{"compound": "TiV2Si6", "space_group": "C222", "method": "r2SCAN meta-GGA", "NN Si–Si separation [Å]": 2.47, "NN V–Si separation [Å]": 2.49, "NN Ti–Si separation [Å]": 2.54}
{"compound": "C18H16CoN6O2S2", "space_group": "#2", "method": "r2SCAN+rVV10", "NN C–H separation [Å]": 1.08, "NN C–N separation [Å]": 1.18, "NN C–O separation [Å]": 1.25, "NN C–C separation [Å]": 1.38, "NN C–S separation [Å]": 1.61, "NN Co–N separation [Å]": 2.00}
{"compound": "Zn3AgCa", "space_group": "#107", "method": "r2SCAN meta-GGA", "NN Zn–Zn separation [Å]": 2.53, "NN Ag–Zn separation [Å]": 2.56, "NN Ca–Zn separation [Å]": 3.22}
{"compound": "Ba2FeN2", "space_group": "C2/m", "method": "r2SCAN meta-GGA", "NN Fe–N separation [Å]": 1.87, "NN Ba–N separation [Å]": 2.64}
{"compound": "Fr2PuCl6", "space_group": "P-3m1", "method": "r2SCAN+U", "NN Pu–Cl separation [Å]": 2.61, "NN Fr–Cl separation [Å]": 3.78}
{"compound": "Mg3Cs2I8", "space_group": "#12", "method": "r2SCAN+rVV10", "NN Mg–I separation [Å]": 2.89, "NN Cs–I separation [Å]": 3.73}
{"compound": "Zn4HfSr", "space_group": "#191", "method": "r2SCAN meta-GGA", "NN Zn–Zn separation [Å]": 2.52, "NN Hf–Zn separation [Å]": 2.87, "NN Sr–Zn separation [Å]": 3.44}
{"compound": "OsCa2H6", "space_group": "#225", "method": "r2SCAN meta-GGA", "NN Os–H separation [Å]": 1.71, "NN Ca–H separation [Å]": 2.55}